DFT results

Ga5Al3GeO14 in No. 8 by r²SCAN -> volumetric mass density 5.14 g cm⁻³, E_hull (compound itself excluded from the hull) 7 meV per atom, cohesive energy 5.43 eV per atom
plumbous oxide in No. 129 by r²SCAN -> volumetric mass density 8.73 g cm⁻³, E_hull (compound itself excluded from the hull) -198 meV per atom, cohesive energy 4.05 eV per atom; vs observed: density = 9.35 g/cm³ (red, tetragonal (litharge), 303 K, X-ray), cohesive energy = 3.4214 eV per atom (red, 0 K)